First-principles data

PBE predicts that Co2P [P-62m] has a magnetic moment of 0.4 μB per atom.
r2SCAN predicts that PbHgF4 [I4/mcm] has a computed band gap of 2.4 eV.
r2SCAN predicts that Mn₅Te₈ [#164] has a largest atomic moment of 4.12 μB, a magnetisation of 0.64 T, a size of the spin polarisation at Fermi level of 91 % and a lead of parallel spins over the best other order of 35 meV per magnetic atom.
r2SCAN gives HfMgS₃ [#70] a bulk modulus of 55 GPa.
r2SCAN gives K₂MnP [#129] a density of 1.78 g/cm³, an energy above competing phases of 40 meV/atom, a cohesive energy of 2.56 eV/atom and a states at Fermi level of 0.41 per eV per atom.
HSE06 predicts that AlBe₂NaSe₄ [#82] has a volume of 21 Å³ per atom.
HSE06 predicts that AsBO₆Ti [#43] has a magnetic moment of 0.0 μB per atom.
r2SCAN predicts that Co7Be3B8 [P6/mmm] has a density of 6.40 g/cm³, an energy above competing phases of 49 meV/atom, a cohesive energy of 5.44 eV/atom and a states at Fermi level of 0.27 per eV per atom.
PBE gives Ba₃O₉Re₂ [#166] a volume of 14 Å³ per atom.
r2SCAN+U gives Mn₃O₅ [#12] a density of 4.49 g/cm³, an energy above competing phases of 97 meV/atom and a states at Fermi level of 0.13 per eV per atom.
r2SCAN+rVV10 predicts that CsCuLa₂S₄ [#12] has a formation energy of -1.9 eV per atom.
r2SCAN+rVV10 gives AlHSe [C2] a volume of 17 Å³ per atom.